Simulation summary

We ran GGA-PBE on the (110) surface of cubic GaP (5.8 Å film) and found that its mean NN distance is 2.364 Å, its vertical distance between the film's topmost and bottommost nuclei is 4.315 Å and its shortest nearest-neighbor distance is 2.348 Å. We ran DFT-LDA on an Ag dopant on an Au site in rhombohedral AuSbTe₂ (R3m) (1 in 7) (remark: doubtful: it includes the strain energy of another functional's geometry) and found that its substitution energy E_sub is 0.2 eV. We ran r2SCAN+D3(BJ) on a sheet of O1-CoO2 (P-3m1) (1 layer) and found that its work function φ is 8.1 eV. We ran PBE+D3(BJ) on a 2D sheet of trigonal VS₂ (P3̄m1) (1 layer) and found that its density of states within about 0.2 eV of the Fermi energy is 0.791 states/eV per atom. When Al3P2As (Cm) is calculated with PBEsol+D3(BJ) (remark: doubtful: it includes the strain energy of another functional's geometry), the E_form is -0.4 eV atom⁻¹. We ran rev-vdW-DF2 on a neutral vacant Br site in SiS2-type BeBr₂ (30-atom cell, Br-rich) and found that its ΔEf is 3.9 eV. When the (110) surface of Ta2O5 (Cmmm) (3.7 Å film) is calculated with GGA-PBE (remark: doubtful: it includes the strain energy of another functional's geometry), the surface energy is 0.5 J/m². When orthorhombic WMo₃S₈ (Pmm2) is calculated with PBE+D3(BJ), the lattice parameter along the a axis is 3.151 Å, the lattice parameter b is 12.10 Å and the unit cell dimension c is 5.458 Å. When a slab model of the (100) surface of VReSi₄ (about 8 Å thick ({001} on the underlying tetragonal axes), with Sn for the outermost Si) is calculated with GGA-PBE, the work function φ is 4.7 eV. When a sheet of 1T-TiSe2 (P-3m1) (4 layers) is calculated with PBE+D3(BJ), the work function φ is 5.3 eV. We ran PBE+D3(BJ) on a 2D sheet of monoclinic MoReS₄ (Cm) (2 layers) and found that its density of states within about 0.2 eV of the Fermi energy is 0.469 states/eV per atom. When a neutral Li interstitial in Se (P3121) (27-atom cell) is calculated with DFT-LDA, the maximum host-atom displacement is 0.204 Å. Experimentally, bulk GeO2 (rutile, P42/mnm) has an optical gap of 5.35 eV (direct-allowed transition). When the (100) surface of rutile GeO₂ (4.5 Å film) is calculated with HSE06@PBE, the calculated minimum direct energy gap is 4.230 eV. When rhombohedral BeGeAs₂ (R3m) is calculated with GGA-PBE (remark: without LO-TO splitting), the highest phonon wavenumber at q = 0 (without LO–TO splitting) is 508 cm^-1. When monoclinic W₂Mo₂S₇Se (Pm) is calculated with GFN1-xTB (tight binding), the calculated Eg is 1.3 eV. We ran GGA-PBEsol on the (11-20) surface of TiRh (P-6m2) (8.6 Å film) and found that its density of states within about 0.2 eV of the Fermi energy is 1.416 states/eV per atom.